Simulation summary

* freestanding Hf<sub>0.5</sub>Zr<sub>0.5</sub>O<sub>2</sub> membrane with (011) faces and 8 cation layers, derived from the polar oIII polymorph (Pca2_1), polar axis c, Hf and Zr in alternate planes, with 4 H2O taken up on each face and 1 × (H⁺ taken off on the positive face and H⁺ added on the negative face) per 37 Å² cell: r²SCAN+rVV10 (remark: not checked against measurements) cation-plane spacing d(7–8), numbered inwards from the face at the positive end of the polarisation 1.707 angstrom
* freestanding HfO<sub>2</sub> membrane with (011) faces and 12 cation layers, derived from the polar oIII polymorph (Pca2_1), polar axis c, with 1 × (F⁻ added on the positive face and O replaced by F on the negative face) per 37 Å² cell: r²SCAN+rVV10 (remark: not checked against measurements) cation-plane spacing d(7–8), numbered inwards from the face at the positive end of the polarisation 1.770 angstrom, cation-plane spacing d(8–9), numbered inwards from the face at the positive end of the polarisation 1.791 angstrom, cation-plane spacing d(9–10), numbered inwards from the face at the positive end of the polarisation 1.755 angstrom, cation-plane spacing d(10–11), numbered inwards from the face at the positive end of the polarisation 1.855 angstrom, cation-plane spacing d(11–12), numbered inwards from the face at the positive end of the polarisation 1.607 angstrom